Computed values

With HSE06, we obtain for the (11-20) surface of LiBeAs (P63mc) (3.8 Å film) a calculated energy band gap of 1.71 eV.
With r²SCAN, we obtain for a neutral Y-on-Ag antisite in SrY2Ag2Al7 (C2/m) (36-atom cell) a density of states within about 0.4 eV of the Fermi energy of 0.388 states/eV per atom.
With HSE06, we obtain for Hg$_{4}$PoTe$_{3}$ (Pm-3m) a formation energy of -0.04 eV atom⁻¹.
Calculations on a Sn substitutional on In (site 4 of 4) in In$_{6}$NP$_{5}$ (Pmm2) (substitution level 1/12) with N12 yield a calculated electronic gap between occupied and empty levels of 0.000 eV.